Calculated properties

| crystal | space group | method | optical reflectivity R at 450 nm [%] | optical reflectivity R at 550 nm [%] | optical reflectivity R at 633 nm [%] | optical reflectivity R at 650 nm [%] |
|---|---|---|---|---|---|---|
| Pd₇As | Fm3̄m, #225 | r2SCAN | 63 | 67 | 67 | 68 |
| La₉Al₃O₂ | P3̄m1, #164 | r2SCAN | 60 | 59 | 64 | 65 |
| Hf₂MoAu | P4/mmm, #123 | r2SCAN | 48 | 47 | 47 | 48 |
| ScHfFeCu | P4mm, #99 | r2SCAN | 44 | 45 | 46 | 47 |